DFT results

DFT-LDA run on K2As2SnS6 (P-3) finished: mean electronic relative permittivity = 6.560, long-wavelength refractive index (mean over directions) = 2.561
r2SCAN meta-GGA run on Cs3KNa4Se4 (P-43m) finished: mean electronic relative permittivity = 3.490
DFT (PBEsol) run on GaAlO3 (R3c) finished: mean electronic relative permittivity = 3.801, long-wavelength refractive index (mean over directions) = 1.950, birefringence (extraordinary less ordinary index) = -0.029
DFT (PBE) run on potassium rubidium strontium chloride (KRbSr2Cl6) (Cmmm) finished: mean electronic relative permittivity = 2.466, long-wavelength refractive index (mean over directions) = 1.570